rev-vdW-DF2 run on WCl3* → WCl2* + Cl* on W(110) (remark: the barrier may be far too high, as the path may not begin at the reactant's lowest pose; further bonds break past the saddle) finished: length of the breaking W-Cl bond in the transition state = 2.81 Å, imaginary frequency of the transition state (magnitude, rigid slab) = 85 cm-1, net charge on the adsorbate at the saddle point (Bader partitioning) = -1.00 e, ΔE_ZPE‡ for the forward reaction = -0.02 eV
rev-vdW-DF2 run on the reaction WO2Cl2* + SiCl3* → WO2Cl* + SiCl4* on Si-terminated tetragonal WSi2(112) (remark: a lower path, on which other bonds change too, may exist; a much lower path may exist; further bonds break past the saddle) finished: length of the breaking W-Cl bond in the transition state = 3.47 Å, dTS(Cl-Si), forming bond = 2.66 Å, imaginary frequency of the transition state (magnitude, rigid slab) = 114 cm-1, net charge on the adsorbate at the saddle point (Bader partitioning) = -1.98 e, ΔE_ZPE‡ for the forward reaction = -0.03 eV